According to PBEsol, a (10-10)-oriented hexagonal ScAgSn surface in P6₃mc (slab thickness = 11.8 Å) has a work function Φ of 4.6 eV.

According to HSE06, a (010)-oriented orthorhombic Nb₂W₂Mo surface in Fmm2 (slab thickness = 6.8 Å) (remark: doubtful: it includes the strain energy of another functional's geometry) has a surface energy σ of 3.2 J m-2.